DFT results

PBEsol predicts that CdAlAsS in R3m has a formation energy from the elements of -0.58 eV/atom.
Measurements on InSe (phase not stated) find a formation enthalpy of -118 kJ/mol (298.15 K). PET-OMat-S (machine-learned potential) predicts that InSe in Pnnm has a formation energy from the elements of -0.49 eV/atom.
r2SCAN predicts that LiCuGa2Se2S2 in C2 has a formation energy from the elements of -0.88 eV/atom.
PET-OMat-S (machine-learned potential) predicts that ZnSnN2 in R-3m has a formation energy from the elements of 0.25 eV/atom.
PET-OMAD-S (machine-learned potential) predicts that SnSi4C5 in Imm2 has a formation energy from the elements of -0.01 eV/atom.
RPA@r2SCAN predicts that CdSnGeZnS4 in Pm has a formation energy from the elements of -0.61 eV/atom.
MACE-MPA-0+D3(BJ) (machine-learned potential) predicts that SnZr2S3Se3 in P3m1 has a formation energy from the elements of -1.16 eV/atom.
rSCAN gives L12 Fe3Ga a formation energy from the elements of -0.14 eV/atom.
r2SCAN gives TiNbCN in P4mm a formation energy from the elements of -1.23 eV/atom.
optB88-vdW predicts that MgZn3Se4 in R3m (remark: doubtful: it includes the strain energy of another functional's geometry) has a formation energy from the elements of -0.85 eV/atom.
SevenNet-l3i5 (machine-learned potential) gives Li3SeF in Pm-3m a formation energy from the elements of -1.89 eV/atom.
WC predicts that NaLaAuAs in F-43m has a formation energy from the elements of -0.79 eV/atom.
PBEsol predicts that Ta2VFe3 in R-3m has a formation energy from the elements of -0.28 eV/atom.
LDA predicts that NaAgS in P63/mmc has a formation energy from the elements of -0.63 eV/atom.
r2SCAN gives Sn4Te3Se in C2 a formation energy from the elements of -0.12 eV/atom.
PET-MAD-S 1.6 (machine-learned potential) gives Ba2CaSnSe4 in P2/m a formation energy from the elements of -1.85 eV/atom.
r2SCAN gives NaLiLaScTe4 in P2/m a formation energy from the elements of -1.50 eV/atom.
SevenNet-l3i5+D3(BJ) (machine-learned potential) gives MgSiN2 in Cm a formation energy from the elements of -1.20 eV/atom.
rSCAN predicts that InBiO4 in P2/c (remark: doubtful: it includes the strain energy of another functional's geometry) has a formation energy from the elements of -1.34 eV/atom.
MACE-MPA-0 (machine-learned potential) gives BaFe2Se4 in I4/m (remark: not the ground state) a formation energy from the elements of -0.72 eV/atom.
HSE06 gives Mg3Cd2HgS6 in P3m1 a formation energy from the elements of -1.09 eV/atom.
MS-PBEl predicts that RbLiCu2Br4 in I222 has a formation energy from the elements of -0.99 eV/atom.
optPBE-vdW gives HgPbZn3S3Te2 in Cm a formation energy from the elements of -0.48 eV/atom.
PBEsol gives Cs2AgAuCd2Se4 in C2/m a formation energy from the elements of -0.68 eV/atom.